Calculated properties

formula  symmetry  case  functional  result
CaF2-type Al2Pt  -  +2.4% uniaxial strain along [111]  MEAM (force field)  E(ε) − E(0) 6.696 meV/atom; uniaxial tensile stress (negative in compression) 4.871 GPa
zinc-blende MgSe  F-43m, #216  -0.75% biaxial strain in the (110) plane  SCAN  E(ε) − E(0) 0.894 meV/atom; half-trace of the in-plane stress tensor (compression negative) -0.622 GPa
rutile GeO2  P42/mnm  +1.5% shear strain between [001] and [110]  r2SCAN  E(ε) − E(0) 1.035 meV/atom; τ 2.375 GPa
AlN  P42/mnm, #136  -1.5% uniaxial strain along [110]  PBEsol  E(ε) − E(0) 2.236 meV/atom; uniaxial tensile stress (negative in compression) -4.314 GPa
Ba2N4TiZr  P4mm, #99  +2.4% biaxial strain in the (001) plane, other dimensions held  LAK  E(ε) − E(0) 16.88 meV/atom; half-trace of the in-plane stress tensor (compression negative) 6.215 GPa
half-Heusler HfPtGe  F-43m  +1.2% uniaxial strain along [001]  LDA  E(ε) − E(0) 1.046 meV/atom; uniaxial tensile stress (negative in compression) 1.546 GPa
CSZr2 MAX phase  -  +1.5% biaxial strain in the (10-10) plane  PET-OMat-S (machine-learned potential)  E(ε) − E(0) 7.358 meV/atom; half-trace of the in-plane stress tensor (compression negative) 4.870 GPa
hexagonal GaN  -  -1.2% uniaxial strain along [11-20]  PET-OMat-S (machine-learned potential)  E(ε) − E(0) 1.550 meV/atom; uniaxial tensile stress (negative in compression) -3.584 GPa
Pb4SSe2Te  Cm, #8  +2% uniaxial strain along [001]  optB88-vdW  E(ε) − E(0) 0.997 meV/atom; uniaxial tensile stress (negative in compression) 0.491 GPa
CaO6PbSrZr  R3, #146  +1.6% uniaxial strain along [1-100]  PBEsol  E(ε) − E(0) 1.893 meV/atom; uniaxial tensile stress (negative in compression) 2.730 GPa
zinc-blende CdTe  F-43m  -1.6% uniaxial strain along [110]  MACE-MPA-0 (machine-learned potential)  E(ε) − E(0) 0.998 meV/atom; uniaxial tensile stress (negative in compression) -0.546 GPa
Ca2O7V2  P-1, #2  -1% biaxial strain in the (001) plane  r2SCAN  E(ε) − E(0) 1.453 meV/atom; half-trace of the in-plane stress tensor (compression negative) -1.801 GPa
ordered AgBr0.2I0.8  I4/mmm, #139  +1% biaxial strain in the (110) plane  CHGNet 0.3.0+D3(BJ) (machine-learned potential)  E(ε) − E(0) 0.632 meV/atom; half-trace of the in-plane stress tensor (compression negative) 0.383 GPa
Ruddlesden–Popper O10Sr4Ti3  -  +1.6% biaxial strain in the (110) plane  MACE-MPA-0 (machine-learned potential)  E(ε) − E(0) 5.853 meV/atom; half-trace of the in-plane stress tensor (compression negative) 4.381 GPa
Ca2LaNbO6  R3, #146  +2% biaxial strain in the (0001) plane, other dimensions held  r2SCAN  E(ε) − E(0) 11.35 meV/atom; half-trace of the in-plane stress tensor (compression negative) 6.004 GPa
AlB4N5  I-4m2  +2% uniaxial strain along [110], other dimensions held  PET-MAD-S 1.6 (machine-learned potential)  E(ε) − E(0) 4.953 meV/atom; uniaxial tensile stress (negative in compression) 11.71 GPa